Task: estimate the r2SCAN result for tetragonal Co1 Ni1 Pt1 (space group I4mm).
Answer: ΔE_f -0.1 eV/atom

Task: estimate the PET-OMat-S (machine-learned potential) result for monoclinic Ge3 Nb1 Ni4 (space group Pm).
Answer: ΔE_f -0.2 eV/atom

Task: estimate the PBEsol result for rhombohedral Li2 O6 Ta1 V1 (space group R-3) (remark: doubtful: it includes the strain energy of another functional's geometry).
Answer: ΔE_f -2.5 eV/atom

Task: estimate the PBE+U result for tetragonal Mn1 O6 Sr2 Tl2 (space group I4/mmm).
Answer: ΔE_f -2.0 eV/atom

Q: What does PET-MAD-S 1.6 (machine-learned potential) give for cubic lithium tetrafluoroaluminate (space group P-43m)?
A: The ΔE_f is -3.5 eV/atom.

Task: estimate the PBE result for tetragonal B1 C2 Li2 (space group I4/mmm).
Answer: ΔE_f 0.7 eV/atom

Task: estimate the MACE-MPA-0 (machine-learned potential) result for orthorhombic Ga4 S2 Se1 Te1 (space group Amm2).
Answer: ΔE_f -0.4 eV/atom

Task: estimate the PBEsol result for rhombohedral Si3 Sn1 (space group R3m).
Answer: ΔE_f 0.1 eV/atom